FeNa₃O₁₂S₃ (space group #148)
functional: r2SCAN+U
energy above hull: 0.0 meV/atom
density: 2.91 g/cm³